When Au2GaSi2 (P-3m1) is calculated with r2SCAN meta-GGA, the density is 8.79 g/cm³, the decomposition energy ΔEd (compound minus competing phases) is 36 meV per atom, the energy of cohesion is 3.86 eV per atom and the Fermi-level density of states is 0.21 per eV per atom.

When Mn2VO5 (C2/c) is calculated with r2SCAN+U, the density is 4.06 g/cm³.

We ran PBEsol+DMFT at 600 K with a fixed double counting, paramagnetic on FeRu (Pm-3m) (double counting: fixed, bands: pbesol, kelvin: 600) and found that its paramagnetic DMFT band gap is 0.0 eV, its largest PM-state long-lived site magnetic moment along one axis calculated with DMFT is 2.41 μ_B and its largest DMFT instantaneous on-site magnetic moment (z component) is 2.69 μ_B.

When antiperovskite Co3ZnC is calculated with r2SCAN meta-GGA, the maximum local moment m_max is 1.19 μ_B, the magnetization is 0.00 T and the FM stabilisation energy against the most favourable competing order is -32.3 meV per magnetic atom.